Relaxed structures from a DFT study of these cases:
- pentakis(dimethylamido)tantalum adsorbed on a full inhibitor layer of butanethiol (bound by BuSH → C4H9S* + ½ H2; 6.1 per nm²) on bare W(110)
- the reaction [C4H9S]* + Ta(NMe2)5 → NMe2* + [C4H9S]Ta(NMe2)4 (Ta(NMe2)5 = pentakis(dimethylamido)tantalum) at a full inhibitor layer of butanethiol (bound by BuSH → C4H9S* + ½ H2; 6.1 per nm²) on bare W(110)
- the reaction Ta(NMe2)5 → Ta(NMe2)4* + NMe2* (Ta(NMe2)5 = pentakis(dimethylamido)tantalum) at a full inhibitor layer of butanethiol (bound by BuSH → C4H9S* + ½ H2; 6.1 per nm²) on bare W(110)
- pentakis(dimethylamido)tantalum adsorbed on a full inhibitor layer of butanethiol (bound by BuSH → C4H9S* + ½ H2; 6.1 per nm²), less one molecule per cell, on bare W(110)
- the reaction Ta(NMe2)5 → Ta(NMe2)4* + NMe2* (Ta(NMe2)5 = pentakis(dimethylamido)tantalum) at a full inhibitor layer of butanethiol (bound by BuSH → C4H9S* + ½ H2; 6.1 per nm²), less one molecule per cell, on bare W(110)
- the reaction [C4H9S]* + Ta(NMe2)5 → NMe2* + [C4H9S]Ta(NMe2)4 (Ta(NMe2)5 = pentakis(dimethylamido)tantalum) at a full inhibitor layer of butanethiol (bound by BuSH → C4H9S* + ½ H2; 6.1 per nm²), less one molecule per cell, on bare W(110)

They can include metastable forms and reference structures, such as a clean host or a free molecule. Learned potentials proposed many of the starting structures, and made any amorphous part.

A slab (C46H111N5S9TaW84), relaxed in r2SCAN+rVV10 with the first 42 atoms held:
256
Lattice="12.9382 0 0 -5.9863 11.47 0 0 0 35" pbc="T T F"
W 3.862 0.273 6
W 11.586 0.819 6
W 6.373 1.365 6
W 1.159 1.912 6
W 8.883 2.458 6
W 3.669 3.004 6
W -1.545 3.55 6
W 6.179 4.096 6
W 0.965 4.643 6
W 8.69 5.189 6
W 3.476 5.735 6
W -1.738 6.281 6
W 5.986 6.827 6
W 0.772 7.374 6
W 8.497 7.92 6
W 3.283 8.466 6
W -1.931 9.012 6
W 5.793 9.558 6
W 0.579 10.104 6
W -4.635 10.651 6
W 3.09 11.197 6
W 0 0 8.235
W 7.724 0.546 8.235
W 2.51 1.092 8.235
W 10.235 1.639 8.235
W 5.021 2.185 8.235
W -0.193 2.731 8.235
W 7.531 3.277 8.235
W 2.317 3.823 8.235
W 10.042 4.37 8.235
W 4.828 4.916 8.235
W -0.386 5.462 8.235
W 7.338 6.008 8.235
W 2.124 6.554 8.235
W -3.09 7.101 8.235
W 4.635 7.647 8.235
W -0.579 8.193 8.235
W 7.145 8.739 8.235
W 1.931 9.285 8.235
W -3.283 9.832 8.235
W 4.441 10.378 8.235
W -0.772 10.924 8.235
W 3.858 0.275 10.45
W 8.879 2.467 10.45
W 3.684 2.997 10.443
W -4.624 10.651 10.447
W 11.589 0.818 10.485
W 6.383 1.354 10.453
W 1.164 1.912 10.492
W -1.545 3.557 10.498
W 6.171 4.102 10.458
W 0.972 4.638 10.492
W 8.692 5.187 10.458
W 3.472 5.74 10.503
W -1.75 6.287 10.453
W 5.988 6.83 10.477
W 0.751 7.362 10.483
W 8.489 7.921 10.456
W 3.275 8.448 10.474
W -1.926 9.011 10.454
W 5.793 9.561 10.494
W 0.577 10.097 10.466
W 3.103 11.205 10.489
W 7.713 0.551 12.618
W 2.518 1.101 12.622
W 5.018 2.168 12.638
W -0.206 2.71 12.612
W 7.525 3.265 12.629
W 10.038 4.369 12.628
W 4.85 4.898 12.624
W -3.098 7.098 12.626
W -0.593 8.203 12.635
W 7.159 8.744 12.613
W -3.28 9.824 12.636
W 4.388 10.285 12.627
W -0.789 10.925 12.642
W 2.347 3.783 12.731
W 7.337 5.996 12.658
W 2.117 6.602 12.677
W 1.886 9.287 12.665
W 10.2 1.635 12.77
W -0.429 5.48 12.777
W 4.634 7.61 12.803
W -5.963 11.436 12.757
S 11.236 0.21 14.428
S 0.671 4.101 14.444
S 9.061 3.062 14.521
S -1.568 6.873 14.526
S 6.587 7.365 14.542
S 0.794 10.638 14.485
S -4.13 11.114 14.526
S 4.26 3.434 14.565
S 3.33 6.777 14.754
H 3.742 0.552 15.725
H 6.854 1.242 15.726
H 6.306 3.972 15.715
H 2.443 8.846 15.716
H 9.075 5.101 15.81
H 8.499 8.139 15.794
H -1.408 8.924 15.789
C 7.258 0.249 15.947
H 8.35 0.303 15.936
H 10.632 4.259 15.939
H 5.075 5.236 15.949
H 0.075 7.958 15.94
C 2.676 0.528 15.969
H 2.301 1.555 15.96
C 9.547 4.131 15.991
C 5.259 4.16 15.972
C -1.018 7.92 15.984
C 3.186 8.111 16.034
C 7.425 8.186 15.996
H 4.163 8.602 16.041
H 7.119 9.236 15.971
C 11.622 0.764 16.156
H -0.23 0.87 16.16
H 11.176 1.758 16.217
C 1.025 4.644 16.192
H 2.112 4.74 16.221
H 0.59 5.642 16.25
H 0.914 2.725 17.159
H 8.002 3.322 17.233
H -0.588 3.63 17.202
H -2.631 7.278 17.247
H -3.203 10.255 17.216
H 5.603 10.334 17.168
H -0.366 11.11 17.192
C 0.73 11.134 17.236
H 4.068 11.18 17.193
H 5.131 2.489 17.322
C 4.836 3.545 17.289
C 9.085 3.48 17.28
C 0.501 3.733 17.279
H 7.362 6.454 17.261
C -1.536 7.335 17.283
H 5.926 7.449 17.341
C 7.021 7.496 17.283
H 1.048 10.089 17.323
C -3.611 11.272 17.266
C 5.151 11.327 17.266
H 9.522 2.478 17.37
H 3.74 3.55 17.361
H -1.189 6.3 17.389
H 1.812 7.209 17.436
C 2.872 7.485 17.385
H -4.696 11.15 17.376
H 3.428 6.543 17.484
H 4.012 0.614 18.406
H 6.821 1.476 18.395
H 6.503 4.335 18.407
H 5.076 5.336 18.448
H 8.967 5.288 18.442
H -1.475 9.169 18.41
C 7.171 0.44 18.469
C 2.924 0.522 18.495
H 8.266 0.501 18.471
H 2.544 1.55 18.511
C 5.412 4.293 18.487
C 9.43 4.298 18.522
C -1.099 8.143 18.502
H -4.284 8.248 18.471
H -0.006 8.229 18.502
C 7.561 8.198 18.525
H 4.294 8.63 18.506
H 7.219 9.24 18.525
H 2.699 9.339 18.477
C 11.5 0.475 18.616
H 10.511 4.481 18.551
C 3.228 8.384 18.563
H 12.586 0.614 18.658
H 11.075 1.484 18.662
C 0.867 4.274 18.662
H 1.956 4.391 18.725
H 0.455 5.284 18.774
H 0.813 2.386 19.733
H -0.714 3.265 19.756
C 0.373 3.385 19.796
H 7.92 3.384 19.791
C 8.988 3.617 19.812
C 5.004 3.673 19.815
C -1.562 7.529 19.816
C 7.134 7.519 19.82
H 5.508 10.151 19.847
H -3.044 10.258 19.804
H 3.969 11.012 19.827
C 5.054 11.145 19.826
H -0.387 11.242 19.815
C -3.42 11.285 19.797
C 0.704 11.293 19.777
H 5.354 2.64 19.9
H 3.915 3.655 19.91
H -1.152 6.523 19.941
H 7.494 6.488 19.864
H -2.652 7.44 19.853
H 6.043 7.486 19.903
C 2.922 7.735 19.905
H 1.081 10.273 19.893
H -4.504 11.235 19.934
H 9.521 2.674 19.964
H 3.467 6.792 20.011
H 1.856 7.505 20.001
H 7.028 0.403 20.64
H 2.987 0.331 20.663
H 5.401 4.233 20.665
H 9.173 4.249 20.683
H 7.519 8.047 20.696
H -1.245 8.127 20.674
H 3.202 8.379 20.742
H 11.315 0.185 20.752
H 0.621 3.797 20.776
H 2.375 5.07 21.366
H 2.717 2.632 21.535
H -1.633 4.734 21.49
H -0.076 1.913 22.188
H -0.419 5.694 22.35
C -1.35 5.136 22.472
C 2.495 5.124 22.457
C 2.834 2.761 22.62
H 10.093 2.97 22.705
H 3.56 5.312 22.657
H 0.433 0.314 22.763
H 3.904 2.909 22.818
H -2.132 5.857 22.761
H 1.922 5.976 22.822
H 11.692 0.832 22.965
C -0.204 1.183 22.989
H 2.513 1.841 23.107
N 2.056 3.894 23.093
N -1.196 4.068 23.436
C 10.487 3.384 23.646
H 9.714 4.065 24.039
N 0.14 1.753 24.28
H 10.606 2.565 24.356
Ta 0.564 3.749 24.394
H -0.71 7.468 24.733
H -1.678 5.992 24.942
N 0.391 5.684 25.02
H 1.732 7.309 25.102
H -5.457 11.365 25.209
H 11.784 0.417 25.277
C -0.115 0.78 25.318
C -0.774 6.505 25.262
H 2.776 2.035 25.437
H 2.461 5.723 25.416
C 1.569 6.33 25.575
N 1.325 3.336 26.225
H 0.054 1.213 26.302
H -0.877 6.743 26.333
C 2.422 2.407 26.399
H 1.467 6.505 26.656
H 3.267 2.897 26.904
H 2.143 1.535 27.01
H 0.039 4.536 27.36
C 0.818 3.786 27.499
H 0.388 2.957 28.085
H 1.616 4.226 28.115

A slab (C46H111N5S9TaW84), relaxed in r2SCAN+rVV10 with the first 42 atoms held:
256
Lattice="12.9382 0 0 -5.9863 11.47 0 0 0 35" pbc="T T F"
W 3.862 0.273 6
W 11.586 0.819 6
W 6.373 1.365 6
W 1.159 1.912 6
W 8.883 2.458 6
W 3.669 3.004 6
W -1.545 3.55 6
W 6.179 4.096 6
W 0.965 4.643 6
W 8.69 5.189 6
W 3.476 5.735 6
W -1.738 6.281 6
W 5.986 6.827 6
W 0.772 7.374 6
W 8.497 7.92 6
W 3.283 8.466 6
W -1.931 9.012 6
W 5.793 9.558 6
W 0.579 10.104 6
W -4.635 10.651 6
W 3.09 11.197 6
W 0 0 8.235
W 7.724 0.546 8.235
W 2.51 1.092 8.235
W 10.235 1.639 8.235
W 5.021 2.185 8.235
W -0.193 2.731 8.235
W 7.531 3.277 8.235
W 2.317 3.823 8.235
W 10.042 4.37 8.235
W 4.828 4.916 8.235
W -0.386 5.462 8.235
W 7.338 6.008 8.235
W 2.124 6.554 8.235
W -3.09 7.101 8.235
W 4.635 7.647 8.235
W -0.579 8.193 8.235
W 7.145 8.739 8.235
W 1.931 9.285 8.235
W -3.283 9.832 8.235
W 4.441 10.378 8.235
W -0.772 10.924 8.235
W 8.879 2.466 10.449
W 3.684 2.997 10.444
W -4.625 10.651 10.447
W 3.857 0.274 10.451
W 11.589 0.818 10.484
W 6.383 1.354 10.452
W 1.165 1.911 10.492
W -1.545 3.558 10.498
W 6.17 4.103 10.459
W 0.972 4.638 10.491
W 8.693 5.186 10.459
W 3.472 5.739 10.503
W -1.75 6.287 10.453
W 5.988 6.83 10.477
W 0.75 7.363 10.484
W 8.489 7.921 10.455
W 3.275 8.449 10.474
W -1.925 9.011 10.454
W 5.794 9.562 10.494
W 0.577 10.098 10.465
W 3.103 11.206 10.489
W 7.713 0.553 12.617
W 2.517 1.098 12.624
W 5.019 2.167 12.637
W -0.204 2.709 12.61
W 7.525 3.268 12.629
W 10.039 4.368 12.628
W 4.851 4.898 12.624
W -3.098 7.098 12.625
W -0.593 8.202 12.636
W 7.159 8.742 12.615
W -3.279 9.822 12.634
W 4.387 10.283 12.625
W -0.788 10.927 12.642
W 2.347 3.786 12.734
W 7.34 5.996 12.66
W 2.117 6.603 12.674
W 1.884 9.29 12.667
W 10.204 1.637 12.768
W -0.426 5.48 12.775
W 4.635 7.611 12.803
W -5.963 11.438 12.759
S 11.233 0.207 14.426
S 0.665 4.099 14.444
S 9.062 3.058 14.523
S -1.574 6.864 14.527
S 6.591 7.362 14.542
S 0.799 10.644 14.485
S -4.135 11.102 14.525
S 4.249 3.428 14.559
S 3.329 6.775 14.752
H 3.733 0.527 15.738
H 6.884 1.257 15.714
H 6.283 3.964 15.727
H 2.431 8.839 15.716
H 9.092 5.112 15.793
H 8.51 8.078 15.812
H -1.398 8.936 15.76
C 7.276 0.261 15.941
H 8.369 0.301 15.93
H 10.643 4.26 15.928
H 0.082 7.967 15.916
C 2.665 0.51 15.974
H 2.297 1.54 15.964
C 5.234 4.148 15.978
C 9.557 4.139 15.981
H 5.047 5.224 15.964
C -1.01 7.934 15.966
C 3.183 8.112 16.03
C 7.436 8.155 16.005
H 4.155 8.615 16.031
H 7.159 9.213 15.983
H -0.244 0.919 16.147
C 11.613 0.775 16.152
H 11.133 1.753 16.216
C 1.014 4.653 16.192
H 2.099 4.767 16.219
H 0.562 5.644 16.246
H 0.936 2.737 17.167
H 8.008 3.351 17.23
H -0.584 3.612 17.198
H -2.617 7.319 17.249
H -3.244 10.231 17.216
H 5.669 10.346 17.167
H 4.103 11.134 17.196
H -0.356 11.156 17.19
C 0.741 11.159 17.232
H 5.091 2.46 17.305
C 4.804 3.518 17.287
C 9.092 3.504 17.276
C 0.502 3.736 17.28
H 7.305 6.416 17.257
C -1.522 7.368 17.276
H 5.905 7.462 17.339
C 7.001 7.47 17.286
H 1.038 10.108 17.318
C -3.637 11.255 17.268
C 5.18 11.322 17.265
H 9.524 2.501 17.377
H 3.708 3.532 17.359
H -1.182 6.332 17.393
H 1.829 7.185 17.432
C 2.882 7.486 17.384
H -4.724 11.148 17.373
H 3.46 6.557 17.487
H 3.994 0.57 18.413
H 6.865 1.498 18.392
H 6.477 4.283 18.411
H 8.973 5.322 18.422
H -1.438 9.216 18.38
C 2.905 0.493 18.5
C 7.2 0.457 18.464
H 8.296 0.5 18.46
H 2.54 1.527 18.519
C 5.386 4.245 18.496
C 9.44 4.333 18.51
H 10.52 4.519 18.535
H 5.054 5.289 18.477
C 7.561 8.144 18.534
C -1.067 8.189 18.48
H 8.656 8.15 18.485
H 0.026 8.267 18.467
H 4.274 8.665 18.507
H 7.262 9.199 18.538
H 2.665 9.34 18.464
C 11.51 0.484 18.614
H -0.349 0.669 18.65
C 3.214 8.397 18.558
H 11.043 1.474 18.663
C 0.851 4.29 18.663
H 1.938 4.423 18.733
H 0.424 5.295 18.766
H 0.817 2.41 19.748
H -0.724 3.264 19.748
C 0.36 3.402 19.798
H 7.938 3.416 19.787
C 4.984 3.602 19.815
C 9.002 3.664 19.808
C 7.103 7.475 19.824
C -1.519 7.594 19.806
H -3.092 10.225 19.802
H 5.591 10.158 19.838
H 4.024 10.967 19.838
C 5.104 11.136 19.827
C -3.449 11.258 19.8
H -0.361 11.28 19.818
C 0.731 11.315 19.774
H 5.336 2.568 19.881
H 3.895 3.579 19.914
H 7.418 6.428 19.859
H -1.118 6.586 19.935
H -2.609 7.517 19.861
H 6.012 7.49 19.905
C 2.912 7.75 19.903
H 1.093 10.289 19.886
H -4.534 11.228 19.941
H 9.548 2.73 19.975
H 3.472 6.817 20.017
H 1.849 7.503 19.994
H 7.068 0.419 20.634
H 2.97 0.293 20.667
H 5.384 4.149 20.672
H 9.176 4.31 20.67
H 7.509 7.978 20.704
H -1.183 8.197 20.653
H 3.177 8.403 20.738
H 11.359 0.181 20.752
H 0.592 3.826 20.777
H 2.414 5 21.295
H -1.642 4.84 21.462
H 2.668 2.57 21.58
H -0.118 2.011 22.225
H -0.399 5.803 22.276
C 2.516 5.108 22.383
C -1.345 5.278 22.425
H 3.581 5.278 22.593
C 2.783 2.747 22.658
H -2.105 6.034 22.681
H 1.959 5.992 22.692
H 10.018 3.19 22.774
H 0.27 0.403 22.865
H 3.856 2.877 22.856
H 11.563 1.039 23.009
C -0.312 1.32 23.047
N 2.034 3.922 23.072
H 2.435 1.861 23.187
N -1.218 4.251 23.436
C 10.444 3.622 23.692
H 9.706 4.345 24.075
N 0.042 1.91 24.327
H 10.547 2.825 24.429
Ta 0.541 3.892 24.38
H -0.524 7.685 24.524
H -1.573 6.286 24.842
N 0.476 5.862 24.911
H 1.914 7.405 24.895
C -0.635 6.763 25.116
H 0.341 0.068 25.321
H 11.616 0.656 25.335
H 2.55 5.798 25.292
C -0.271 0.98 25.388
C 1.696 6.465 25.423
H 2.619 2.068 25.532
N 1.263 3.513 26.233
H -0.704 7.074 26.17
H -0.107 1.437 26.362
C 2.298 2.528 26.468
H 1.615 6.705 26.493
H 3.177 2.995 26.936
H 1.966 1.721 27.138
H 0.062 4.864 27.293
C 0.785 4.069 27.478
H 0.297 3.306 28.106
H 1.612 4.486 28.073

A slab (C42H102N5S8TaW84), relaxed in r2SCAN+rVV10 with the first 42 atoms held:
242
Lattice="12.9382 0 0 -5.9863 11.47 0 0 0 35" pbc="T T F"
W 3.862 0.273 6
W 11.586 0.819 6
W 6.373 1.365 6
W 1.159 1.912 6
W 8.883 2.458 6
W 3.669 3.004 6
W -1.545 3.55 6
W 6.179 4.096 6
W 0.965 4.643 6
W 8.69 5.189 6
W 3.476 5.735 6
W -1.738 6.281 6
W 5.986 6.827 6
W 0.772 7.374 6
W 8.497 7.92 6
W 3.283 8.466 6
W -1.931 9.012 6
W 5.793 9.558 6
W 0.579 10.104 6
W -4.635 10.651 6
W 3.09 11.197 6
W 0 0 8.235
W 7.724 0.546 8.235
W 2.51 1.092 8.235
W 10.235 1.639 8.235
W 5.021 2.185 8.235
W -0.193 2.731 8.235
W 7.531 3.277 8.235
W 2.317 3.823 8.235
W 10.042 4.37 8.235
W 4.828 4.916 8.235
W -0.386 5.462 8.235
W 7.338 6.008 8.235
W 2.124 6.554 8.235
W -3.09 7.101 8.235
W 4.635 7.647 8.235
W -0.579 8.193 8.235
W 7.145 8.739 8.235
W 1.931 9.285 8.235
W -3.283 9.832 8.235
W 4.441 10.378 8.235
W -0.772 10.924 8.235
W 3.86 0.274 10.456
W 11.584 0.816 10.486
W 6.376 1.357 10.458
W 1.168 1.913 10.488
W 8.883 2.466 10.465
W 3.683 3.003 10.458
W -1.547 3.56 10.488
W 6.171 4.102 10.46
W 0.957 4.629 10.478
W 8.692 5.186 10.455
W 3.464 5.726 10.497
W -1.746 6.293 10.458
W 5.982 6.827 10.467
W 0.77 7.36 10.498
W 8.487 7.919 10.458
W 3.278 8.459 10.456
W -1.922 9.007 10.461
W 5.8 9.567 10.485
W 0.58 10.101 10.468
W -4.627 10.654 10.465
W 3.094 11.206 10.485
W 7.713 0.557 12.616
W 2.517 1.086 12.622
W 5.019 2.172 12.644
W -0.224 2.679 12.605
W 7.516 3.27 12.645
W 10.032 4.37 12.624
W 4.827 4.928 12.646
W 2.162 6.617 12.617
W -3.102 7.093 12.644
W -0.569 8.197 12.647
W 7.16 8.735 12.614
W -3.281 9.814 12.644
W 4.414 10.331 12.622
W 7.335 5.996 12.65
W 4.631 7.624 12.691
W 1.911 9.273 12.692
W -0.781 10.916 12.653
W 10.207 1.629 12.766
W 2.337 3.802 12.771
W -0.415 5.469 12.771
W 6.957 11.441 12.774
S 0.581 4.005 14.416
S 11.172 0.146 14.499
S 4.115 3.468 14.522
S -1.542 6.886 14.524
S 6.383 7.278 14.492
S 0.798 10.673 14.497
S -4.105 11.133 14.545
S 9.051 3.167 14.555
H 6.63 1.269 15.721
H 8.833 5.262 15.741
H 8.292 8.115 15.694
H 3.8 0.489 15.756
H 5.806 4.629 15.805
H -1.333 8.931 15.796
H 4.609 8.987 15.821
H 3.129 9.879 15.82
H 8.232 0.543 15.929
C 7.224 8.156 15.927
H 6.907 9.201 15.896
C 7.16 0.339 15.95
C 2.733 0.494 15.997
H 2.389 1.531 16.014
C 9.342 4.329 16.001
C 4.749 4.433 16.003
H 10.417 4.525 16.034
H 4.207 5.383 15.989
C -0.987 7.913 15.994
H 0.106 7.903 15.968
C 0.609 4.035 16.266
C 4.855 11.069 16.266
C 4.077 9.778 16.358
H 0.273 1.927 16.516
H -1.188 2.883 16.508
H 1.667 4.024 16.539
H 0.182 5.001 16.547
H 10.317 0.443 16.723
H 5.847 10.997 16.723
C -0.154 2.873 16.869
H 5.085 2.697 17.217
H 7.736 3.588 17.219
H 7.247 6.45 17.226
H -2.65 7.364 17.234
C 6.872 7.481 17.236
H -3.211 10.185 17.19
H -0.36 11.028 17.228
C 0.727 11.171 17.249
C 4.526 3.64 17.274
C 8.827 3.694 17.278
H 3.581 7.238 17.308
C -1.554 7.341 17.278
H 5.783 7.403 17.328
H 2.076 8.136 17.293
H 1.159 10.167 17.331
C -3.586 11.214 17.27
H 9.221 2.672 17.358
H 3.47 3.353 17.353
H -1.283 6.282 17.365
H -4.676 11.127 17.366
C 3.028 8.029 17.821
C 3.809 9.337 17.794
H 4.757 9.219 18.333
H 3.255 10.117 18.328
H 4.044 0.533 18.419
H 6.651 1.513 18.416
C -0.127 2.928 18.394
H 8.853 5.508 18.442
C 7.427 8.225 18.446
H 8.519 8.274 18.378
H -1.351 9.137 18.448
H 7.083 9.266 18.415
C 2.962 0.402 18.526
C 7.108 0.519 18.474
H 8.191 0.693 18.453
C 4.926 4.402 18.534
C 9.213 4.478 18.529
H 5.986 4.671 18.477
C -1.067 8.082 18.52
H 0.029 8.068 18.542
H 2.55 1.413 18.618
H 10.305 4.55 18.576
H 4.377 5.351 18.573
H 11 1.776 18.676
H 0.913 2.91 18.741
H -0.537 3.889 18.73
H 12.477 0.818 18.768
H 2.818 7.696 18.839
C -0.904 1.783 19.029
H -2.939 10.059 19.719
H 5.18 2.637 19.772
C 4.657 3.597 19.798
H 7.597 3.788 19.811
C 8.688 3.848 19.814
H 7.37 6.553 19.825
H -2.703 7.482 19.821
C -1.609 7.477 19.808
C 7.01 7.584 19.761
C -3.331 11.076 19.789
C 0.74 11.312 19.784
H 9.071 2.831 19.936
H 3.588 3.383 19.907
H -1.286 6.438 19.915
H 5.92 7.553 19.851
H 1.213 10.328 19.866
H -0.341 11.16 19.853
H -4.41 11 19.953
H -0.923 1.86 20.117
H 1.879 5.618 20.176
H 7.035 0.436 20.647
H 7.403 8.128 20.623
H 3.094 0.072 20.674
H 4.985 4.127 20.696
H 8.988 4.425 20.692
H -1.261 8.024 20.687
H 3.48 6.037 20.818
C 2.409 6.099 21.019
H 2.116 7.161 21.004
H 1.466 1.788 21.153
H 1.195 3.537 21.16
C 1.168 2.643 21.778
H 0.019 5.27 21.814
H 6.312 5.965 21.807
H 4.325 1.777 22
H 0.125 2.46 22.081
H 4.655 7.598 22.245
H 6.043 2.075 22.306
N 2.083 5.491 22.283
C 0.68 5.678 22.595
H 6.335 4.426 22.68
H 0.444 6.749 22.685
C 5.07 1.884 22.789
C 6.11 5.485 22.775
N 2.031 2.779 22.931
H 2.371 0.683 23.033
N 4.733 5.691 23.18
C 4.463 7.12 23.217
H 5.161 0.921 23.315
Ta 3.237 4.333 23.493
H 0.416 5.192 23.536
H 6.811 5.928 23.499
H 3.427 7.315 23.494
C 2.041 1.522 23.663
N 4.705 2.945 23.694
H 5.116 7.616 23.948
H 1.028 1.275 24.014
H 2.701 1.579 24.529
H 6.68 3.158 24.456
C 5.642 3.03 24.797
H 0.973 3.449 25.293
N 2.635 4.736 25.336
H 5.613 2.111 25.401
H 5.403 3.871 25.45
H 4.171 6.106 25.76
C 1.467 4.146 25.967
C 3.298 5.662 26.236
H 0.744 4.922 26.255
H 2.618 6.472 26.536
H 1.748 3.603 26.881
H 3.625 5.152 27.153
